With LAK on r2SCAN geometries, we obtain for InAlP2 (P-4m2) with Cd on 12.5% of the In sites (1.4×10²¹ cm⁻³) (ordered alloy, periodic array of neutral dopants, at the undoped r2SCAN lattice, no spin-orbit coupling) (remark: not checked against measurements) a hole Fermi energy (Ev − EF) with the acceptors replaced by host atoms and their holes compensated by jellium of 0.279 eV. With TASK on r2SCAN geometries, we obtain for BP:C (F-43m, N_C = 6.7×10²⁰ cm⁻³, 1.56% of P sites) (non-SOC calculation, ordered array of neutral impurities, host at its undoped r2SCAN lattice constants) (remark: not checked against measurements) an energy difference between the valence band edge and the Fermi level (Ev − EF) of 0.257 eV and an EC − EF of 1.724 eV. With TASK on r2SCAN geometries, we obtain for InSb (F-43m) with Ge on 1.56% of the Sb sites (2.3×10²⁰ cm⁻³) (periodic array of neutral dopants, at the undoped r2SCAN+rVV10 lattice, no spin-orbit coupling) (remark: not checked against measurements) an energy difference between the valence band edge and the Fermi level (Ev − EF) of 0.133 eV and an EC − EF of 0.535 eV. Calculations on GaAlAs2:Mg (P-4m2, 12.5% of Ga sites, [Mg] = 1.4×10²¹ cm⁻³) (ordered alloy, periodically repeated neutral dopants, lattice constants fixed at the undoped r2SCAN values, no SOC) with TASK on r2SCAN geometries (remark: not checked against measurements) yield an energy difference between the valence band edge and the Fermi level (Ev − EF) of 0.255 eV and an EC − EF of 2.399 eV. Calculations on GaP:Be (F-43m, N_Be = 7.7×10²⁰ cm⁻³, 3.12% of Ga sites) (non-SOC calculation, ordered array of neutral impurities, host at its undoped r2SCAN lattice constants) with HSE06 on r2SCAN geometries (remark: not checked against measurements) yield a hole Fermi energy (Ev − EF) with the acceptors replaced by host atoms and their holes compensated by jellium of 0.223 eV. With LAK on r2SCAN geometries, we obtain for BP:Si (F-43m, [Si] = 1.3×10²¹ cm⁻³, 3.12% of the P sublattice) (non-SOC calculation, ordered array of neutral impurities, host at its undoped r2SCAN lattice constants) (remark: not checked against measurements) a hole Fermi energy (Ev − EF) with the acceptors replaced by host atoms and their holes compensated by jellium of 0.359 eV. With HSE06 on r2SCAN geometries, we obtain for ZnTe:As (F-43m, [As] = 1.1×10²¹ cm⁻³, 6.25% of the Te sublattice) (neutral dopant repeated periodically, cell clamped at the dopant-free r2SCAN+rVV10 lattice, SO coupling ignored) (remark: not checked against measurements) an EF depth below EV (undoped host in the RBA, same hole density p) of 0.255 eV and a Fermi-level DOS of the undoped crystal in the rigid-band approximation (RBA) at the same hole density p of 6.8e+21 per eV per cm³.